Simulation summary

When the reaction SiH2Cl* → SiH2* + Cl* (decomposition of an adsorbed fragment; the group's Cl moves to a surface Si atom that is three or more bonds from its site, and its Si atom bonds to a surface Si atom that is two bonds from its site) at the two atoms of one dimer (Si-SiH2Cl and Si-Cl) on otherwise clean Si(001)-2×1 with its in-plane lattice constant strained by +1.5% (surface cell area 2.44 nm²) is calculated with r²SCAN+rVV10 (remark: a bare dimer is flat rather than buckled in some state; on this stretched face a flat dimer may be lower), the ZPVE correction to the barrier height, referenced to the path's starting point is -0.03 eV.
We ran r²SCAN+rVV10 on the reaction O-H* + NbCl5 → O-NbCl4* + HCl (first ligand exchange) on OH-terminated α-cristobalite SiO2(101) with 4.9 OH nm⁻² as single silanols (1.63 nm² surface cell) and found that its zero-point correction to the barrier height measured from the adsorbed reactants is -0.03 eV, its ΔE_ZPE of the TS, referenced to infinitely separated reactants is 0.01 eV, its ZPE correction to E_ads (before reaction) is 0.04 eV and its zero-point energy correction to the reaction energy (separated reactants to separated products) is -0.12 eV.